Computed values

compound  symmetry  system  theory  remark  result
GaZnPdSr  #160  -  DFT-LDA  -  D(E) averaged from about 0.2 eV below to about 0.2 eV above EF 0.499 states/eV per atom; mean magnitude of the group velocity on the Fermi surface 5.121 10⁵ m/s
ZnAgPd2  #225  pressure: 12 GPa  BEEF-vdW  -  D(E) averaged from about 0.2 eV below to about 0.2 eV above EF 0.190 states/eV per atom; mean magnitude of the group velocity on the Fermi surface 9.382 10⁵ m/s
Al3Ir4Ti  #139  -  GGA-PBEsol  -  D(E) averaged from about 0.2 eV below to about 0.2 eV above EF 0.303 states/eV per atom; arithmetic mean of the Voigt and Reuss shear moduli 115.9 GPa; Hill Young's modulus EH 300.8 GPa; C11 386.6 GPa; C12 172.1 GPa; C13 197.3 GPa
VYN2  #166  -  GGA-PBEsol  -  D(E) averaged from about 0.2 eV below to about 0.2 eV above EF 0.493 states/eV per atom; mean magnitude of the group velocity on the Fermi surface 2.946 10⁵ m/s; arithmetic mean of the Voigt and Reuss shear moduli 152.9 GPa; Hill Young's modulus EH 377.9 GPa; C11 404.7 GPa; C12 133.1 GPa
Au4Sc  #87  -  DFT-LDA  -  D(E) averaged from about 0.2 eV below to about 0.2 eV above EF 0.287 states/eV per atom
NiIn2  I4/mcm  -  GGA-PBEsol  doubtful  D(E) averaged from about 0.2 eV below to about 0.2 eV above EF 0.441 states/eV per atom
NiCu2Sn2  P-6m2  +1.2% shear strain between [1-100] and [0001]  r²SCAN  -  D(E) averaged from about 0.2 eV below to about 0.2 eV above EF 0.242 states/eV per atom; strain energy Es 0.343 meV atom⁻¹; shear stress component 0.557 GPa
InSr3O  #221  -  PBEsol+SOC  -  D(E) averaged from about 0.2 eV below to about 0.2 eV above EF 0.962 states/eV per atom
Al7Cu  #69  -  GGA-PBEsol  -  D(E) averaged from about 0.2 eV below to about 0.2 eV above EF 0.348 states/eV per atom
TaSn2Se4Te2  #12  biaxially strained by +0.5% in the (001) plane  rVV10  -  D(E) averaged from about 0.2 eV below to about 0.2 eV above EF 0.504 states/eV per atom; strain energy Es 0.228 meV atom⁻¹; direction-averaged in-plane stress σip (positive for tension) 0.240 GPa
BiHgP  #156  -  GGA-PBEsol  -  D(E) averaged from about 0.2 eV below to about 0.2 eV above EF 0.318 states/eV per atom; arithmetic mean of the Voigt and Reuss shear moduli 17.98 GPa; Hill Young's modulus EH 47.09 GPa; C11 79.81 GPa; C12 21.18 GPa; C13 31.00 GPa
MoPt2  Immm  -2% uniaxial strain along [010]  GGA-PBEsol  -  D(E) averaged from about 0.2 eV below to about 0.2 eV above EF 0.604 states/eV per atom; mean magnitude of the group velocity on the Fermi surface 5.279 10⁵ m/s; strain energy Es 5.266 meV atom⁻¹; axial stress under uniaxial loading (tensile positive) -5.630 GPa
CdMgPt2Al  I-4m2  -  r²SCAN  -  D(E) averaged from about 0.2 eV below to about 0.2 eV above EF 0.210 states/eV per atom
SnHgAu2TeSe3  #8  -  GGA-PBEsol  -  D(E) averaged from about 0.2 eV below to about 0.2 eV above EF 0.119 states/eV per atom
Lu3Zr  Pm-3m  -  SOGGA  -  D(E) averaged from about 0.2 eV below to about 0.2 eV above EF 1.307 states/eV per atom
Ag2Zn  I4/mmm  -  WC  -  D(E) averaged from about 0.2 eV below to about 0.2 eV above EF 0.284 states/eV per atom; mean magnitude of the group velocity on the Fermi surface 11.46 10⁵ m/s
Hg2Au2YMg  #164  -  GGA-PBEsol  -  D(E) averaged from about 0.2 eV below to about 0.2 eV above EF 0.465 states/eV per atom; arithmetic mean of the Voigt and Reuss shear moduli 17.59 GPa; Hill Young's modulus EH 49.50 GPa; C11 151.4 GPa; C12 121.3 GPa; C13 48.02 GPa
Mo2BSi  P63/mmc  -  SG4  -  D(E) averaged from about 0.2 eV below to about 0.2 eV above EF 0.510 states/eV per atom
AuCaSi3  #107  -  N12  -  D(E) averaged from about 0.2 eV below to about 0.2 eV above EF 0.263 states/eV per atom
NiCu4Sn  F-43m  on the lattice of AuCu4Sn  WC  -  D(E) averaged from about 0.2 eV below to about 0.2 eV above EF 0.603 states/eV per atom
ScZrLa2Ge2  #71  pressure: 8 GPa  BEEF-vdW  -  D(E) averaged from about 0.2 eV below to about 0.2 eV above EF 1.247 states/eV per atom
Au2In2BiSb  R3m  -  HSE  -  D(E) averaged from about 0.2 eV below to about 0.2 eV above EF 0.345 states/eV per atom
WVO2  #166  -  GGA-PBEsol  -  D(E) averaged from about 0.2 eV below to about 0.2 eV above EF 0.588 states/eV per atom; mean magnitude of the group velocity on the Fermi surface 3.594 10⁵ m/s
B2 GaCo  -  [001]–[110] shear strain: +6.75%  GGA-PBEsol  -  D(E) averaged from about 0.2 eV below to about 0.2 eV above EF 0.698 states/eV per atom; mean magnitude of the group velocity on the Fermi surface 2.651 10⁵ m/s; strain energy Es 20.60 meV atom⁻¹; shear stress component 8.486 GPa